- monoclinic Cd4BeMgSe2Te4 (C2), uniaxial [010] strain of +2%: GGA-PBEsol energy difference ΔE with respect to the unstrained lattice 0.990 meV/atom, uniaxial tensile stress (negative in compression) 0.553 GPa
- tetragonal BiCa2K2As (P4mm), under biaxial strain of +1.5% in the (001) plane: r²SCAN energy difference ΔE with respect to the unstrained lattice 1.765 meV/atom, average in-plane stress (tensile positive) 0.493 GPa
- beta-cristobalite SiO2 (I-42d), under +1.2% shear between [110] and [001]: MS-B86bl energy difference ΔE with respect to the unstrained lattice 0.164 meV/atom, shear stress 0.331 GPa
- NbRhSn (F-43m), +1.5% uniaxial strain along [111], other dimensions held: r²SCAN energy difference ΔE with respect to the unstrained lattice 3.305 meV/atom, uniaxial tensile stress (negative in compression) 3.840 GPa
- rhombohedral Cd5SeTe4 (R3m), under biaxial strain of -3% in the (0001) plane: GGA-PBEsol energy difference ΔE with respect to the unstrained lattice 14.10 meV/atom, average in-plane stress (tensile positive) -2.325 GPa
- rhombohedral Ir4P4Te3S (R3), under biaxial strain of +1.5% in the (0001) plane: MACE-MPA-0 (machine-learned potential) energy difference ΔE with respect to the unstrained lattice 7.064 meV/atom, average in-plane stress (tensile positive) 4.020 GPa
- Al2S2ClBr (Cm), -1.2% biaxial strain in the (010) plane: rVV10 energy difference ΔE with respect to the unstrained lattice 1.016 meV/atom, average in-plane stress (tensile positive) -0.472 GPa
- rhombohedral ZnHgCd2S4 (R3m), uniaxial [1-100] strain of +1%: r²SCAN energy difference ΔE with respect to the unstrained lattice 0.391 meV/atom, uniaxial tensile stress (negative in compression) 0.524 GPa